- WH4Cl···AlH2Cl product complex formed by gas-phase ligand exchange between WH3Cl2 and AlH3, doublet spin state: ωB97X-D3(BJ) d(Al–Cl) for the bond formed by the reaction 2.11 Å, Mayer bond order for the aluminum–chlorine bond established in the course of the reaction 1.15